We ran optB88-vdW//rev-vdW-DF2 on the dissociation of adsorbed CH₃CH₂OH into adsorbed CH₃CH₂O and H on Ru(0001) with 1.3 preadsorbed ethylbenzene molecules per nm² (1.59 nm² cell, PhEt: ethylbenzene) (remark: the same calculation in rev-vdW-DF2 missed its lab check on clean surfaces' barriers; the clean surface's cell may differ in width) and found that its difference in gas-referenced transition-state energy between the covered and clean surfaces (covered − clean) is 0.07 eV.
We ran optB88-vdW//rev-vdW-DF2 on the reaction SiH2Cl2* → SiHCl2* + H* on Si/Ti-terminated Ti5Si3(0001) (remark: not checked against measurements; the program warned about an electronic state) and found that its ΔE_rxn (species adsorbed separately) is -1.19 eV.
We ran r²SCAN+rVV10 on the reaction Si-N + CH3OH → Si-OCH3 + H-N of one molecule with one Si-N bond in a-SiCN:H with 39 at.% H (modeled as Si₃₆N₂₂C₂₈H₅₄) (for scission of one 1.77 Å bond chosen for a low saddle-point energy, between the attacked Si (bonded to 2 N, 2 C) and the leaving N (bonded to 1 H, 2 Si, at 116° and 118° to the bond)) (remark: the glass is a bond-switching model; the attacked bond doesn't fully break) and found that its zero-point vibrational energy (ZPVE) correction to the saddle-point energy relative to the free molecule and the gas-free glass is -0.03 eV and its ΔE_ZPE for the reaction (starting from the free gas and the empty glass) is 0.10 eV.
When gaseous Nb(OEt)3 (name: triethoxoniobium) is calculated with ωB97M-V//ωB97X-D3(BJ) (remark: the ion is at best metastable), the proportion of Nb 4d character in the extra electron's orbital in the optimised anion structure is 49 %, the proportion of Nb 5s character in the extra electron's orbital in the optimised anion structure is 45 % and the RMS orbital radius of the additional electron in the relaxed negative ion is 2.3 Å.